Simulation summary

harmonic transition-state theory on r2SCAN+rVV10//rev-vdW-DF2 run on bond cleavage in Mo(NH2)Cl3* yielding Mo(NH)Cl3* and H* on the Mo/N-terminated (001) facet of β-phase Mo2N (remark: the same calculation in rev-vdW-DF2 missed its lab check on barriers; the program warned about an electronic state) finished: log10 of the backward rate constant in s⁻¹ (300 °C, per site at unit coverages) = 1.6
ωB97M-V//ωB97X-D3(BJ) run on gaseous RhCp(CO)(SMe2), name: carbonyl(cyclopentadienyl)(dimethyl sulfide)rhodium (remark: not checked against measurements) finished: vertical ionization energy = 6.64 eV, adiabatic ionization energy = 6.31 eV, adiabatic electron affinity = 0.01 eV, anion vertical detachment energy = 0.83 eV
DFT (r2SCAN) run on cubic ZnSe (zinc monoselenide) (space group F-43m), substitutional Mg on the Zn site at the (111) intrinsic stacking fault, defect charge of 0 (remark: not checked against measurements) finished: segregation energy (on the site nearest the fault plane, negative if bound) = -0.025 eV, change in the fault energy per 1% of sites (estimated for a dilute random solution) = -0.5 mJ/m²
RPBE on rescaled rev-vdW-DF2 geometries run on Ru in place of one Ta atom 3.3 Å below the Si-terminated TaSi2(10-12) surface (remark: the same calculation in rev-vdW-DF2 missed its lab check on pure metals) finished: substitution energy (Ru taken from solid Ru, Ta returned to solid Ta) = 0.37 eV, segregation energy (from the like site 4.2 Å deep, negative if this site is favored) = -0.28 eV
hybrid DFT (HSE06) run on oxygen vacancy near the a-Al2O3/β-Ga2O3(-201) interface, 3.1 Å into the β-Ga2O3 from interface 2, at a site bonded to 3 Ga (remark: one site in one model; this method missed its lab check) finished: transition level above valence band of β-Ga2O3 (+2/0) = 3.35 eV, transition level below conduction band of β-Ga2O3 (+2/0) = 0.84 eV, transition level above valence band of amorphous Al2O3 (+2/0) = 2.65 eV, transition level below conduction band of amorphous Al2O3 (+2/0) = 2.79 eV
DFT (r2SCAN) run on hexagonal La2RhSi3 (space group P6/mmm), structure optimized with r2SCAN finished: product ρλ of resistivity and mean free path (constant mean free path, along a) = 35.2 ×10⁻¹⁶ Ω m², product ρλ of resistivity and mean free path (constant mean free path, along c) = 25.4 ×10⁻¹⁶ Ω m², product ρλ of resistivity and mean free path (constant mean free path, from the conductivity's mean over directions) = 31.2 ×10⁻¹⁶ Ω m²
transition-state theory on r2SCAN+rVV10 run on bare Mo(110) surface, reaction Mo(PhEt)2 → C16H19Mo* + H* (by C-H scission; Mo(PhEt)2 = bis(ethylbenzene)molybdenum) at a full inhibitor layer of butylphosphonic acid (bound by BuPO3H2 → PC4H10O3* + ½ H2; 5.9 per nm²), less one molecule per cell,, 10 Pa gas pressure, 1.54 nm² cell (remark: not checked against measurements; a structure isn't fully relaxed; from a constrained structure, not a true saddle; the final products' energy is unknown; the reference layer relaxed to a lower form; with estimated vibrations) finished: log10 of the net rate per site in s⁻¹, ignoring competing reactions (150 °C) = -51.2, log10 of the net rate per site in s⁻¹, ignoring competing reactions (250 °C) = -41.8, log10 of the net rate per site in s⁻¹, ignoring competing reactions (350 °C) = -35.4
CCSD(T)//ωB97X-D3(BJ) run on ligand-exchange pathway from HfF4 + Si2H6 to HfHF3 + SiH3SiH2F in the gas phase (remark: not checked against measurements) finished: reaction enthalpy at 298 K = 98.9 kJ/mol
hybrid DFT (HSE06) run on cubic yttrium sesquioxide, O vacancy (V_O), lowest formation energy configuration for each q (remark: not checked against measurements) finished: relaxation volume (charge +1, Fermi level at the valence band top) = 0.9 Å³, relaxation volume (charge +1, Fermi level at the conduction band bottom) = 5.6 Å³
transition-state theory on optB88-vdW//r2SCAN+rVV10 run on a-HfO2 with an OH site density of 6.7 sites/nm², reaction C6H6N* + H2 → aniline + H* at a full inhibitor layer of aniline (bound by aniline + OH* → C6H6N* + H2O; 4.2 per nm²), 10 Pa gas pressure, 1.19 nm² cell (remark: r2SCAN+rVV10 missed its lab check on layers' densities and losses; a lower path may exist; one patch of a glass that a learned potential made) finished: Arrhenius activation energy of the reaction from the adsorbed state (250 °C) = 1.04 eV, log10 of the rate constant of the reaction from the adsorbed state in s⁻¹ (250 °C) = 1.7, log10 of the reverse rate constant in s⁻¹ (250 °C) = 12.7, log10 of the reaction probability per collision (250 °C) = -13.9
r2SCAN+rVV10 run on unsupported 6-cation-layer Hf0.5Zr0.5O2 (111) slab cleaved from the monoclinic P21/c phase, alternating Hf and Zr planes, bare surfaces (remark: not checked against measurements) finished: surface energy (mean of both faces) = 1.65 J/m2, energy relative to the bulk monoclinic (P21/c) phase = 419.2 meV per cation, magnitude of the difference between its faces' vacuum levels = 0.02 eV
RPBE//r2SCAN+rVV10 run on mixed H/Cl-terminated Si(100)-(2×1), made from the one-H-per-dimer-atom surface by replacing 0.8 H per nm² with Cl, 1.18 nm^2 surface supercell (remark: r2SCAN+rVV10 missed its lab check on level shifts) finished: shift of the vacuum level from the unmodified surface (against the potential deep in the slab) = 0.20 eV